{"compound": "Zr2N2O", "space_group": "I4/mmm", "method": "optB86b-vdW", "remark": "doubtful", "mean electron effective mass [m_e]": 0.34}
{"compound": "PdAgKBr4", "space_group": "No. 47", "method": "PBE", "mean electron effective mass [m_e]": 0.73}
{"compound": "Sb2SeTe2", "system": "sheet, +3% uniaxial strain along a shortest lattice vector", "method": "PBE", "mean electron effective mass [m_e]": 0.10}
{"compound": "GeS", "system": "2D form, in-plane uniaxial ε = +1.6%, ⊥ shortest lattice translation", "method": "GLLB-SC", "mean electron effective mass [m_e]": 0.20}
{"compound": "ZnSnS2", "space_group": "No. 187", "method": "rev-vdW-DF2", "mean electron effective mass [m_e]": 0.91}
{"compound": "YScGaN3", "space_group": "Cm", "system": "-1% biaxial strain in the (001) plane", "method": "PBEsol", "mean electron effective mass [m_e]": 0.26}
{"compound": "SnO2", "space_group": "No. 152", "system": "ε_biax = +0.5% in the (10-10) plane", "method": "PBE", "mean electron effective mass [m_e]": 0.38, "measured": "unstrained SnO2 (P42/mnm): electron mass 0.3 m_e (density-of-states)"}
{"compound": "BiSb5Te9", "system": "2D form, uniaxial strain εxx = +0.5%, x ∥ shortest lattice vector", "method": "WC", "mean electron effective mass [m_e]": 0.09}